Simulation summary

- In4Hf3O12 (R3): r2SCAN r2SCAN-calculated ε_inf 4.41
- Cd₁₇Br₃₂ (R-3): r2SCAN+rVV10 bulk modulus B0 24 GPa
- NiAuB (Pmmn): r2SCAN calculated band gap Eg 0.00 eV
- Ba₃Nb₂Mo₂O₁₂ (R-3m): PBEsol bulk modulus B0 197 GPa